| formula | case | method | remark | ΔE_seg of the lowest-energy segregation site vs. the most stable bulk Ru site (negative = favourable) [eV] |
|---|---|---|---|---|
| Zn segregated to the (21-31) twin boundary in hexagonal close-packed Ru | areal solute density 1.07 atoms/nm² | GGA-PBEsol | the same calculation in r2SCAN missed its lab check | -0.63 |